Within PET-OMAD-S (machine-learned potential), ZrMoN2 in No. 187 is found to have an enthalpy of formation of -1.12 eV/atom.